Compound	Space group	Case	Method	Calculated E_g [eV]	expt.
Mg₃HgS₄	P3m1, trigonal	using the Cd₃HgS₄ cell parameters	r2SCAN	1.46	-
Si2GeO6	C2	+3.6% biaxial strain in the (001) plane, other dimensions held	PBE	4.42	-
CuBiH₄	Cmmm, orthorhombic	under 1 GPa pressure	r2SCAN+D3(BJ)-ATM	0.00	-
YSc₂N₃	I4/mmm, tetragonal	-	HSEsol	0.92	-
Hf₆C₅	C2/m, monoclinic	-	PBEsol+SOC	0.00	-
inverse Heusler Mn₂CoSb	-	-	PBEsol	0.00	-
PtPdS₄	-	nanosheet, in-plane ε_xx = ε_yy = +3%	r2SCAN	1.09	-
CaCdF4	R-3m	+2.25% biaxial strain in the (10-10) plane	HSE06@PBE	6.12	-
CsCl	P6₃/mmc, hexagonal	-	PBE+D4	4.54	CsCl (Pm-3m): band gap = 8.0 eV
Nb₂CN	Imm2, orthorhombic	(001) in-plane biaxial strain of +0.5%	PBE	0.00	-
Sn₂SiGeO₈	Pmmm, orthorhombic	(001) in-plane biaxial strain of +1%	HSE06@PBE	2.72	-
B2 CsBr	-	using the CsAu cell parameters	GW (G₀W₀@PBE)	6.61	unstrained CsBr (Pm-3m): band gap = 7.3 eV
NiCu₄	R3̄m, rhombohedral	shear strain of +3.6% between the [11̄00] and [0001] directions	PBEsol	0.00	unstrained Cu0.8Ni0.2 (alloy): band gap = 0 eV (metallic, no gap)
Ag₂CuSn	Pmm2, orthorhombic	under uniaxial strain of -1% in the [010] direction	PW91	0.00	-
zinc-blende CdS	F-43m	+1% uniaxial strain along [111]	AM05	1.23	unstrained CdS (sphalerite, F-43m): band gap = 2.42 eV (298 K)
Rb2K3Cl5	C2/m	-	optB88-vdW	5.12	-